crystal & symmetry & method & result \\
\hline
La3BiSe6 & Cmc21, #36 & r²SCAN+rVV10 & average volume per atom 30.5 Å³/atom \\
C26H20CoN10S2 & C2/m, #12 & r²SCAN+rVV10 shifted to the HSE06 gap & refractive index at 589 nm normal to the bc plane 1.66; n_b(589 nm) 1.78; RI at 589 nm (along c) 1.96 \\
K4LiPu3O12 & Im-3m & r²SCAN & total spin magnetization with SOC 2.80 μB per formula unit \\
Na2PHS4 & Pmn21, #31 & r²SCAN+rVV10 shifted to the HSE06 gap & refractive index n along [100] at λ = 589 nm 2.01; n_b(589 nm) 2.00; RI at 589 nm (along c) 1.97 \\
Pr(HPO3)(H2PO2)·2H2O & P212121 & r²SCAN+rVV10 & H–O nearest-neighbor distance 0.98 Å; H–P nearest-neighbor distance 1.41 Å; P–O nearest-neighbor distance 1.50 Å; Pr–O nearest-neighbor distance 2.37 Å \\
Y6SbP2S3 & C2/m, #12 & r²SCAN & plasma frequency 3.79 eV; √⟨v_F²⟩ 6.41 ×10⁵ m/s; ρ_0 × λ 23.1 ×10⁻¹⁶ Ω m²; min. plasma freq. 3.11 eV; largest intraband plasma frequency 4.36 eV; figure of merit ρλ along the optimal transport axis 18.3 ×10⁻¹⁶ Ω m² \\
Y2Cu2Au & C2/m, #12 & r²SCAN & distance between nearest copper atoms 2.48 Å; Cu–Au nearest-neighbor distance 2.56 Å; Y–Cu nearest-neighbor distance 2.94 Å \\
BaGa4O7 & Pmn21, #31 & r²SCAN & bulk modulus B_0 42 GPa \\
Ag3Cr2TiSe6 & C2/m & HSE & theoretical band gap 1.02 eV \\
RhPdGaAl & P4mm & r²SCAN & rhodium 4d occupation number per atom 8.5; occupied Rh 4d band center relative to the Fermi level -3.30 eV; palladium 4d occupation number per atom 9.3; occupied Pd 4d band center relative to the Fermi level -4.05 eV; gallium 4s occupation number per atom 1.0; occupied Ga 4s band center relative to the Fermi level -8.10 eV \\
Rb3Y2NpSe6 & C2/m, #12 & r²SCAN+rVV10 & Y–Se nearest-neighbor distance 2.89 Å; Np–Se nearest-neighbor distance 2.95 Å; Rb–Se nearest-neighbor distance 3.38 Å \\
BaSnS3 & Pnma, #62 & r²SCAN+rVV10 & elastic tensor component C11 77.9 GPa; elastic tensor component C12 36.1 GPa; elastic tensor component C13 44.7 GPa; elastic tensor component C22 104 GPa; elastic tensor component C23 35.8 GPa; elastic tensor component C33 88.6 GPa \\